{"formula": "Sn₅Se₄Te", "sg": "R3̄m", "case": "at the lattice parameters of Pb₅Se₄Te", "experiment": "unstrained SnSe0.8Te0.2 (alloy, Pnma): optical gap 0.6 eV (298 K, Te content approximately 20%, near solubility limit)", "xc": "HISS", "theoretical min. direct gap [eV]": 0.170}
{"formula": "Cs₃RbAuI₂Cl", "sg": "Pm", "xc": "SevenNet-l3i5+D3(BJ) (machine-learned potential)", "incompressibility [GPa]": 11}
{"formula": "LiAg", "sg": "Fd-3m", "xc": "DFT (LDA)", "density of states N(E) averaged over approximately E_F ± 0.2 eV [states/eV per atom]": 0.319}
{"formula": "Sn₆SiO₈", "sg": "F4̄3m", "case": "under +2.25% shear between [110] and [001]", "xc": "DFT-HSE06", "theoretical bandgap energy [eV]": 2.4}
{"formula": "Ba₂CuSi", "sg": "R3m", "xc": "DFT-PBEsol", "lowest q = 0 optical phonon frequency ν_opt (minus sign if imaginary) [cm-1]": 54.75, "e-ph resistivity at room temperature (I ∥ ab) [μΩ-cm]": 66.18, "phonon-limited resistivity along the c axis at room temperature [μΩ-cm]": 79.03, "electron-phonon coupling strength λ": 0.541, "electronic mean free path ℓ at room temperature [nm]": 4.227}
{"formula": "YRu₂GeSi", "sg": "I4mm", "xc": "MACE-MPA-0 (machine-learned potential)", "Hill-averaged shear modulus G_H [GPa]": 63.34, "polycrystalline Young's modulus (Hill) [GPa]": 162.5, "c11 [GPa]": 201.2, "c12 [GPa]": 86.54, "c13 [GPa]": 84.53, "c33 [GPa]": 207.4}
{"formula": "MgLaYAl", "sg": "F4̄3m", "xc": "DFT-PBEsol", "atomic volume [Å^3/atom]": 26}
{"formula": "MnTaGaC", "sg": "P-3m1", "xc": "DFT-HSE06", "magnetic moment [μB/atom]": 0.8}
{"formula": "Mg4STe3", "sg": "Amm2", "xc": "DFT-r2SCAN", "directionally averaged hole effective mass (harmonic mean) [mₑ]": 0.493}
{"formula": "WCoPt", "sg": "Imm2", "xc": "optB88-vdW", "atomic volume [Å^3/atom]": 14}
{"formula": "Na₂Ag₂Br₃I", "sg": "C2", "xc": "DFT-PBEsol", "polycrystalline longitudinal elastic wave velocity v_l [km s⁻¹]": 2.322, "aggregate shear-wave velocity V_S [km s⁻¹]": 0.818, "Debye temperature derived from elastic moduli [K]": 86.26}
{"formula": "MgZnHgO3", "sg": "P2/m", "xc": "DFT-r2SCAN", "lattice constant a [Å]": 5.398, "cell length b [Å]": 3.122, "length of lattice vector c [Å]": 8.668, "mass density [g/cm³]": 7.864, "nearest-neighbor distance averaged over all atoms [Å]": 2.045, "angle between the a and c axes of the conventional cell [°]": 102.0}
{"formula": "MgZn₂SSe₂", "sg": "I4̄m2", "case": "biaxially strained by +2% in the (100) plane", "xc": "GLLB-SC", "theoretical min. direct gap [eV]": 3.090}
{"formula": "Ti2NbPt", "sg": "Fm-3m", "xc": "SevenNet-0 (machine-learned potential)", "Hill-averaged shear modulus G_H [GPa]": 10.14, "polycrystalline Young's modulus (Hill) [GPa]": 29.83, "c11 [GPa]": 182.8, "c12 [GPa]": 170.5, "c44 [GPa]": 14.15, "Poisson's ratio (Voigt–Reuss–Hill average)": 0.471}
{"formula": "Ba₄Zn₃CdSn₄", "sg": "Imm2", "xc": "MACE-MPA-0 (machine-learned potential)", "remark": "doubtful: the cell and its end members may not have kept one structure", "ΔH_mix relative to BaZnSn (P63/mmc) and BaCdSn (P63/mmc) [meV/atom]": 4.916}
{"formula": "YSi (yttrium monosilicide)", "sg": "P2₁/m", "xc": "PET-OMat-S (machine-learned potential)", "atomic volume [Å^3/atom]": 22}